Calculated properties

At the DFT (r2SCAN) level, YAgAuZn (space group F-43m) shows a nearest neighbours (Ag–Au) of 2.93 Å, a nearest neighbours (Y–Au) of 2.93 Å and a nearest neighbours (Y–Zn) of 2.93 Å.
According to DFT (r2SCAN), BiMgRh2O6 (space group R3) has a nearest neighbours (Rh–O) of 2.02 Å, a nearest neighbours (Mg–O) of 2.11 Å and a nearest neighbours (Bi–O) of 2.23 Å.
At the DFT (r2SCAN) level, Sr2MnPt3Si4 (space group P-4m2) shows a nearest neighbours (Pt–Si) of 2.45 Å, a nearest neighbours (Mn–Si) of 2.51 Å and a nearest neighbours (Sr–Si) of 3.26 Å.
At the r²SCAN+U+rVV10 level, TlBiMnBr6 (space group P-31c) shows a nearest neighbours (Mn–Br) of 2.70 Å, a nearest neighbours (Bi–Br) of 2.87 Å and a nearest neighbours (Tl–Br) of 3.26 Å.
At the DFT (r2SCAN) level, Ba4MgPu3O12 (space group C2/m) shows a nearest neighbours (Pu–O) of 2.08 Å, a nearest neighbours (Mg–O) of 2.15 Å and a nearest neighbours (Ba–O) of 2.74 Å.
At the DFT (r2SCAN) level, Ti3Se5 (space group P-1) shows a nearest neighbours (Ti–Se) of 2.49 Å.
At the DFT (r2SCAN) level, HfNb2 (space group I4/mmm) shows a nearest neighbours (Nb–Nb) of 2.77 Å and a nearest neighbours (Hf–Nb) of 3.02 Å.
At the DFT (r2SCAN) level, AuCu3-type ThSn3 shows a nearest neighbours (Th–Sn) of 3.35 Å.
According to DFT (r2SCAN), HfRh4Zn2Ge (space group P4/mmm) has a nearest neighbours (Rh–Ge) of 2.58 Å, a nearest neighbours (Rh–Zn) of 2.58 Å and a nearest neighbours (Hf–Rh) of 2.71 Å.
According to r²SCAN+U, Ce3AmV4O16 (space group P-4m2) has a nearest neighbours (V–O) of 1.71 Å, a nearest neighbours (Am–O) of 2.42 Å and a nearest neighbours (Ce–O) of 2.42 Å.
According to DFT (r2SCAN), CaZnIn (space group Pnma) has a nearest neighbours (Zn–In) of 2.72 Å and a nearest neighbours (Ca–Zn) of 3.22 Å.
At the DFT (r2SCAN) level, CsLiCeO3 (space group Cmcm) shows a nearest neighbours (Li–O) of 1.92 Å, a nearest neighbours (Ce–O) of 2.27 Å and a nearest neighbours (Cs–O) of 3.22 Å.
According to r²SCAN+rVV10, C14H12N2O4SZn (space group P-1) has a nearest neighbours (H–C) of 1.08 Å, a nearest neighbours (N–C) of 1.33 Å, a nearest neighbours (C–C) of 1.36 Å, a nearest neighbours (O–S) of 1.45 Å and a nearest neighbours (Zn–O) of 1.92 Å.
At the DFT (r2SCAN) level, MgCoP (space group Pnma) shows a nearest neighbours (Co–P) of 2.25 Å and a nearest neighbours (Mg–P) of 2.63 Å.
According to DFT (r2SCAN), BaCuMgF7 (space group P21/c) has a nearest neighbours (Cu–F) of 1.85 Å, a nearest neighbours (Mg–F) of 1.89 Å and a nearest neighbours (Ba–F) of 2.58 Å.
At the DFT (r2SCAN) level, CaPtAu2Ga4 (space group R-3m) shows a nearest neighbours (Au–Ga) of 2.54 Å, a nearest neighbours (Pt–Ga) of 2.56 Å and a nearest neighbours (Ca–Au) of 3.10 Å.
At the DFT (r2SCAN) level, Ca3Mg7Zn2 (space group R-3m) shows a nearest neighbours (Mg–Zn) of 2.79 Å, a nearest neighbours (Mg–Mg) of 3.04 Å, a nearest neighbours (Ca–Zn) of 3.52 Å and a nearest neighbours (Ca–Mg) of 3.58 Å.
At the DFT (r2SCAN) level, Li2BeSiS4 (space group I-4) shows a nearest neighbours (Be–S) of 2.12 Å, a nearest neighbours (Si–S) of 2.13 Å and a nearest neighbours (Li–S) of 2.42 Å.
According to DFT (r2SCAN), La2Ir2Zn (space group Immm) has a nearest neighbours (Ir–Zn) of 2.62 Å and a nearest neighbours (La–Ir) of 3.03 Å.
At the r²SCAN+rVV10 level, AsP3 (space group R3m) shows a nearest neighbours (P–P) of 2.28 Å and a nearest neighbours (As–P) of 2.34 Å.
At the DFT (r2SCAN) level, Y3ScIn2 (space group Cmmm) shows a nearest neighbours (Y–In) of 3.17 Å and a nearest neighbours (Y–Sc) of 3.26 Å.
At the DFT (r2SCAN) level, Mn3Ni12Ge (space group P4/mmm) shows a nearest neighbours (Ni–Ge) of 2.49 Å, a nearest neighbours (Ni–Ni) of 2.49 Å and a nearest neighbours (Mn–Ni) of 2.50 Å.
At the r²SCAN+rVV10 level, CuInHfTe2Se (space group Cmcm) shows a nearest neighbours (Cu–Se) of 2.43 Å, a nearest neighbours (Cu–Te) of 2.57 Å, a nearest neighbours (Hf–Se) of 2.72 Å and a nearest neighbours (In–Se) of 3.20 Å.
According to DFT (r2SCAN), Ca12Au6Al (space group Im-3) has a nearest neighbours (Au–Au) of 2.79 Å, a nearest neighbours (Ca–Au) of 2.88 Å and a nearest neighbours (Ca–Al) of 3.60 Å.
At the DFT (r2SCAN) level, Zr3Co8Al (space group R3m) shows a nearest neighbours (Co–Co) of 2.41 Å, a nearest neighbours (Zr–Co) of 2.76 Å and a nearest neighbours (Co–Al) of 2.77 Å.
At the DFT (r2SCAN) level, Am4NiCu3 (space group Pm) shows a nearest neighbours (Cu–Cu) of 2.45 Å, a nearest neighbours (Ni–Cu) of 2.46 Å, a nearest neighbours (Am–Cu) of 2.95 Å and a nearest neighbours (Am–Ni) of 2.97 Å.
According to DFT (r2SCAN), La2Ag2Zn3 (space group C2/m) has a nearest neighbours (Zn–Zn) of 2.55 Å, a nearest neighbours (Ag–Zn) of 2.74 Å and a nearest neighbours (La–Ag) of 3.10 Å.
According to DFT (r2SCAN), ZrAlSi (space group Cmcm) has a nearest neighbours (Al–Si) of 2.58 Å and a nearest neighbours (Zr–Si) of 2.71 Å.
According to r²SCAN+U, MnFeF5 (space group C2/c) has a nearest neighbours (Fe–F) of 1.90 Å and a nearest neighbours (Mn–F) of 2.01 Å.
At the DFT (r2SCAN) level, CsRhF4 (space group P-1) shows a nearest neighbours (Rh–F) of 1.93 Å and a nearest neighbours (Cs–F) of 3.07 Å.
According to r²SCAN+rVV10, Fr5AuH4 (space group Immm) has a nearest neighbours (Fr–H) of 3.14 Å and a nearest neighbours (Fr–Au) of 3.36 Å.
At the r²SCAN+rVV10 level, RbSn3As3 (space group Pnma) shows a nearest neighbours (Sn–As) of 2.60 Å and a nearest neighbours (Rb–As) of 3.47 Å.